{"compound": "Sc₃US₆", "space_group": "P2₁/m", "method": "r2SCAN meta-GGA", "electron m* (∥ b) [mₑ]": 0.86, "electron m* at 11° relative to the a axis [mₑ]": 16, "electron effective mass at 11° from c* [mₑ]": 37}
{"compound": "Na₂NpVO₆", "space_group": "C2/m", "method": "r2SCAN meta-GGA", "conduction-band effective mass 8° off the bc-plane normal [mₑ]": 1.0, "electron m* (∥ b) [mₑ]": 4.0, "electron m* at 8° relative to the c axis [mₑ]": 4.2}
{"compound": "Tl4YNp3S8", "space_group": "R-3m", "method": "r2SCAN+rVV10", "effective mass of electrons in the (001) plane [mₑ]": 0.75, "electron m* (∥ c) [mₑ]": 35}
{"compound": "C17H16O4S", "space_group": "Cc", "method": "r2SCAN+rVV10", "electron m* (∥ b) [mₑ]": 6.1, "electron m* at 16° relative to the c axis [mₑ]": 26, "conduction-band effective mass 16° off the bc-plane normal [mₑ]": 44}
{"compound": "ZrGeF₆", "space_group": "Cmme", "method": "r2SCAN+rVV10", "electron m* (∥ b) [mₑ]": 4.4, "electron effective mass along [100] [mₑ]": 7.0, "electron m* (∥ c) [mₑ]": 14}
{"compound": "AgAl₂Te₃I", "space_group": "Cm", "method": "r2SCAN+rVV10", "electron m* (∥ b) [mₑ]": 0.16, "electron m* (∥ c) [mₑ]": 0.88, "electron effective mass m* parallel to the reciprocal axis a* [mₑ]": 11}
{"compound": "AgFe₂Cl₈", "space_group": "C2/m", "method": "r2SCAN+U+rVV10", "electron m* (∥ c) [mₑ]": 7.3, "electron effective mass m* parallel to the reciprocal axis a* [mₑ]": 22, "electron m* (∥ b) [mₑ]": 23}
{"compound": "Rb₂In₂Sb₂O", "space_group": "C2/m", "method": "r2SCAN+rVV10", "electron m* (∥ b) [mₑ]": 0.12, "electron m* at 14° relative to [101] [mₑ]": 0.61, "electron m* at 17° relative to [101̄] [mₑ]": 1.0}